DFT results

Compound, Symmetry, Case, Functional, Remark, Result
zinc-blende SiGe, F-43m, "B on Ge's site next to a vacancy of Ge, an ordered alloy, net spin 1 μB at charge 0 and 0 μB at charge -1", r2SCAN meta-GGA, "the same atoms are lower as another defect; the spin is unsure; a lower electronic state was found; other motions may carry the capture; the carrier changes its orbital on the way; from an extrapolated curve; such barriers missed their lab check, and real ones can be far lower", Marcus capture barrier (electron capture at charge 0) 0.11 eV
MgZn3Se4, P-43m, "Co on Mg's site, an ordered alloy", r2SCAN meta-GGA, -, "distance from the Co atom to its nearest neighbour, Se (charge +1) 2.40 Å; displacement of the Co atom from the lattice site (charge +1) 0.00 Å; distance from the Co atom to its nearest neighbour, Se (charge 0) 2.44 Å; displacement of the Co atom from the lattice site (charge 0) 0.00 Å; distance from the Co atom to its nearest neighbour, Se (charge -1) 2.40 Å; displacement of the Co atom from the lattice site (charge -1) 0.14 Å"
the reaction 5 Ti(CH3)2Cp2(g) + 6 SiH3Cl(g) → Ti5Si3(s) + 10 CpH(g) + 3 SiH2Cl2(g) + 5 C2H4(g) + 6 H2(g), -, -, rev-vdW-DF2, "this method missed its lab check, putting depositions too far uphill", electronic reaction energy 7.45 eV; reaction free energy with each gas at 1 bar (200 °C) -2.07 eV; reaction free energy with each gas at 1 bar (300 °C) -3.91 eV; reaction free energy with each gas at 1 bar (400 °C) -5.70 eV
nitrogen substituting for oxygen near the interface of amorphous HfO2 on amorphous InGaZn4O7, -, "5.5 Å from interface 2 in a-HfO2, coordinated by 4 Hf", HSE06 hybrid DFT, one site in one model; a metastable level; this method missed its lab check, vertical level above valence band of amorphous InGaZn4O7 (charge 0 to -1) 2.98 eV; relaxation energy after the vertical transition (charge 0 to -1) 1.40 eV; vertical level above valence band of amorphous InGaZn4O7 (charge -1 to 0) 0.39 eV; relaxation energy after the vertical transition (charge -1 to 0) 1.19 eV; mass-weighted displacement ΔQ between the charge states (0/-1) 5.8 amu^½ Å
amorphous In-Ga oxide (In:Ga = 1:5), -, "O atom (bonded to 2 In and 2 Ga; 2.45 Å from the defect) at interstitial H (charge -1; as H on metal; nearest metals In at 1.8 Å, In at 2.0 Å, Ga at 2.8 Å, Ga at 2.8 Å and In at 3.2 Å)", HSE06 on r²SCAN geometries, such values missed their lab check; a learned potential made the glass; usually not the lowest form at this charge; includes a lasting rearrangement of the glass, quadrupole coupling C_Q of ¹⁷O 4.67 MHz
the gas-phase dissociative ionization e⁻ + Zr(OMe)4(PH3) → Zr(OMe)3(PH3)⁺ + OCH3 + 2 e⁻, -, -, ωB97M-V//ωB97X-D3(BJ), not checked against measurements, thermochemical threshold energy at 0 K 9.35 eV
α-cristobalite SiO2(101) with a single-silanol density of 4.9 nm⁻², -, "reaction Y-O-H* + SiH(NMe2)3 → Y-O-SiH(NMe2)2* + HNMe2 (next cycle's ligand exchange; following O-H* + YCp3 → O-Y(C5H5)2* + CpH and then O-Y(C5H5)2* + H2O → O-Y(C5H5)(OH)* + CpH and then O-Y(C5H5)(OH)* + H2O → O-Y(OH)2* + CpH; the grafted Y is bonded to three O and one OH of the surface), slab area 1.63 nm² per cell", transition-state theory on HSE06-D3(BJ)//r²SCAN+rVV10, "r2SCAN+rVV10 missed its lab check on barriers; a barrierless path may exist; a higher saddle may lie on the way; a surface group had already gained or lost an atom, unlike in the equation; the reference surface relaxed to a lower form; the starting fragment isn't quite the equation's", "log10 of the rate constant of crossing the barrier in s⁻¹ (from the adsorbed state, 100 °C) -3.6; log10 of the rate constant of crossing the barrier in s⁻¹ (from the adsorbed state, 200 °C) -0.4; log10 of the rate constant of crossing the barrier in s⁻¹ (from the adsorbed state, 300 °C) 1.6; log10 of the rate constant of crossing the barrier in s⁻¹ (from the adsorbed state, 400 °C) 3.1"
amorphous In-Ga oxide (In:Ga = 3:1), -, "In atom (neighbours O at 2.03, 2.10, 2.10, 2.20 and 2.34 Å; nearest metal Ga at 3.19 Å; 2.36 Å from the defect) at an O vacancy (charge +2; the missing O was bonded to 2 In and 2 Ga; nearest metals Ga at 2.2 Å, Ga at 2.3 Å, In at 2.3 Å, In at 2.4 Å and Ga at 3.6 Å)", LAK on r²SCAN geometries, "such values missed their lab check, which had only other elements; a learned potential made the glass", quadrupole coupling C_Q of ¹¹⁵In -251 MHz; field-gradient asymmetry η 0.66
substitutional V on the Zr site in amorphous Ni50Zr50, -, site-averaged, RPBE on r²SCAN geometries, the same calculation in r2SCAN missed its lab check; a learned potential made the glass; only 1 site gave a value; sites were chosen for an easy hop of the host's atom, activation energy of the vacancy hop relative to Zr's own (barrier difference less binding) 0.60 eV
"NH2/H-terminated AlN(10-10) (one NH2 on each surface Al, one H on each surface N)", -, "band of the symmetric Si-C stretch of CH3 bonded to Si (mixed with the Al-N stretch of NH bonded to Al and Si; Si-N stretch of NH bonded to Al and Si; the lower in wavenumber of 2 such; one mode per cell) at the reacting site after the step N-H* + SiMe3(NMe2) → N-SiMe3* + HNMe2, supercell cross-section 0.9 nm²", GGA-PBEsol, the product may have lower forms, mean length of the stretching bonds 1.884 Å
zinc-blende ZnSe, F-43m, Nb on Zn's site, DD-RSH-CAM, a charge may not be stable, highest stable charge 3 e
half-reaction [GeF(OH)4]⁻(aq) + 2 H⁺(aq) + 2 e⁻ → [GeF(OH)2]⁻(aq) + 2 H2O, -, -, ωB97M-V/C-PCM//B3LYP-D4 with no outer waters, the same calculation in ωB97M-V/SMD missed its lab check, standard reduction potential vs SHE -0.14 V